Simulation summary

We ran LAK on r2SCAN geometries on an O atom (bonded to 2 In, 1 Ga and 1 Zn; 3.65 Å from the defect) at an O vacancy holding two H (charge +2; as one H on metal and a hydroxyl; the missing O was bonded to 3 In and 1 Zn; nearest metals In at 2.1 Å, In at 2.2 Å, Zn at 2.7 Å, In at 2.7 Å and Zn at 2.9 Å) in amorphous phase of In-Ga-Zn-O with 3:1:1 cation stoichiometry (remark: such values missed their lab check; a learned potential made the glass) and found that its C_Q(¹⁷O) is 3.88 MHz.